Calculated properties

Calculations on MgZn2Se3 (P-3m1) with PBEsol yield a compression modulus of 76 GPa.